At the HSE06 + transition-state theory with r2SCAN prefactors level, interstitial hydrogen in amorphous indium zinc oxide (In:Zn = 2:1) (168-atom sample no. 2) (remark: a learned potential made the glass; the activation energy is too high, to judge by measurements) shows a log10 of the diffusion pre-exponential factor D_0 in cm²/s, charge state +1, 100 to 400 °C of -0.5.